Simulation summary

| compound | symmetry | method | lattice constant a [Å] | lattice constant b [Å] | lattice constant c [Å] |
|---|---|---|---|---|---|
| monoclinic Ga6AlP5As2 | No. 8 | HSE | 12.96 | 3.910 | 11.72 |